formula & space group & case & theory & remark & result \\
\hline
thermal TiSi$_2$ ALD with TiCl$_4$ in the first half-cycle and SiH$_4$ in the second, on the Si termination of C49-TiSi$_2$(021) (a < c < b) & - & doses: 10 Pa for 2 s then 100 Pa for 10 s, with 5 s purges & a mean-field microkinetic model on r2SCAN+rVV10//rev-vdW-DF2 (worse than guessing on published processes) & this model missed its lab check; some by-products' volatility is assumed; no growth of TiSi2; that may be false, as this functional puts deposition too far uphill & net Si growth per cycle (100 °C) 0.00 atoms/nm²; net Ti growth per cycle (100 °C) 0.00 atoms/nm²; net Si growth per cycle (200 °C) 0.00 atoms/nm²; net Ti growth per cycle (200 °C) 0.00 atoms/nm²; net Si growth per cycle (300 °C) 0.019 atoms/nm²; net Ti growth per cycle (300 °C) 0.0095 atoms/nm² \\
amorphous HfO$_2$ surface with OH at an areal density of 6.7 nm⁻² & - & surface Hf atom (bonded to 5 O, and to F of the adsorbate; 1.3 Å below the adsorbate-free surface's top heavy atom) beside reacted F2 (split into 2 × F (on Hf)), areal coverage of 0.84 per square nanometer & PBEsol ΔSCF on r2SCAN+rVV10 geometries & its lab check passed, but had no case like this; one small patch, and a learned potential made the glass; its calibration, in a metal, may not carry over; other products may be lower; less sure for a transition metal in a compound & core-level Hf 4f7/2 binding energy (from the vacuum level of the adsorbate-free surface, calibrated to one measured line) 21.00 eV \\
(2×1)-reconstructed Si(100) surface with each dimer atom capped by one F & - & surface Si atom (bonded to F and 2 Si, and to N of the adsorbate; 1.3 Å below the adsorbate-free surface's top heavy atom) beside intact adsorbed SiMe3(NMe2), areal coverage of 0.85 per square nanometer & r2SCAN ΔSCF on r2SCAN+rVV10 geometries & its lab check passed, but had no case like this & core-level Si 2p3/2 binding energy (from the vacuum level of the adsorbate-free surface, calibrated to one measured line) 107.01 eV; core-level Si 2p3/2 binding-energy shift (relative to the substrate's own line) 1.46 eV; initial-state part of the Si 2p3/2 shift (relative to the substrate's own line) 1.16 eV; final-state (screening) part of the Si 2p3/2 shift (relative to the substrate's own line) 0.30 eV \\
Pd$_{16}$S$_7$ & No. 217 & r2SCAN lattice parameters and atomic positions & LAK & - & ballistic conductance per area (across the (001) plane) 0.266 ×10¹⁵ S/m²; ballistic conductance per area (across the (110) plane) 0.272 ×10¹⁵ S/m²; ballistic conductance per area (across the (111) plane) 0.269 ×10¹⁵ S/m² \\
indium-doped AlN, hexagonal BN-like polymorph with planarity enforced, 50% cation-site doping & - & fully relaxed, single Al$_{24}$In$_{24}$N$_{48}$ SQS & r2SCAN+rVV10 & not checked against measurements & energy relative to the wurtzite phase 335.6 meV per formula unit \\
sinoite (Si$_2$N$_2$O) & - & P dopant on a Si site, charge -2, spin 1/2, about C1 symmetry, nucleus: P with 1 O at 1.63 Å and 1 N at 1.76 Å, part of the defect and with the most spin & r2SCAN on HSE06 geometries & this charge is never the stable one & net spin on the atom (in its Voronoi cell) 0.649 electrons \\
fluorine-on-oxygen substitutional defect in amorphous indium-gallium-zinc oxide (In:Ga:Zn molar ratio of 2:1:3) & - & E$_F$ at CBM, vs. ½F$_2$ and ½O$_2$, original O-site coordination: 1 Ga (1.87 Å) + 3 Zn (1.97, 2.02, 2.20 Å) & r2SCAN meta-GGA & a learned potential made the glass; not checked against measurements; one site in one model & formation energy (charge +1) -1.45 eV \\
hydrogenated amorphous silicon carbide (SiC:H) with 42% H (modelled as Si40C44H60) & - & one NH3 molecule, at one cell's lowest site, centred 2.28 Å from the nearest atom of the undisturbed glass, closest contact H to H 1.97 Å, at rest & r2SCAN+rVV10 & the glass is a bond-switching model & harmonic wavenumber of the guest with the glass held still (7th highest mode) 310 cm-1; harmonic wavenumber of the guest with the glass held still (8th highest mode) 250 cm-1; harmonic wavenumber of the guest with the glass held still (9th highest mode) 220 cm-1; harmonic wavenumber of the guest with the glass held still (10th highest mode) 180 cm-1; harmonic wavenumber of the guest with the glass held still (11th highest mode) 150 cm-1; harmonic wavenumber of the guest with the glass held still (12th highest mode) 130 cm-1 \\